| Crystal | Case | Method | Remark | Overall reaction energy per removed atom [eV] |
|---|---|---|---|---|
| non-crystalline Al2O3 with 7.2 F atoms per square nanometre | reaction Al* + 3 F* + 3 CH4(g) → Al vacancy + Al(CH3)3(g) + 3 HF(g) at a top Al atom (originally bonded to 2 O and 2 F), lateral cell area of 1.11 nm² | r2SCAN+rVV10 | this method missed its lab check on which materials etch; one patch of a glass that a learned potential made; the surface is metastable, as it has a lower form | 9.29 |